DFT results

MoSi₂ (molybdenum silicide) (P6₂22) (C40, [011̄0](0001) shear, all other σij = 0) was studied in DFT-r2SCAN (remark: treated as a metal, though r2SCAN gives it a small gap), where its distance between the Mo-Si neighbours that the load stretches most (at 0% shear strain) equals 2.567 Å, its distance between the Mo-Si neighbours that the load stretches most (at 1.4% shear strain) equals 2.580 Å, its distance between the Mo-Si neighbours that the load stretches most (at 3.5% shear strain) equals 2.602 Å, its distance between the Mo-Si neighbours that the load stretches most (at 7% shear strain) equals 2.643 Å, its distance between the Mo-Si neighbours that the load stretches most (at 10.5% shear strain) equals 2.688 Å and its distance between the Mo-Si neighbours that the load stretches most (at 14% shear strain) equals 2.740 Å.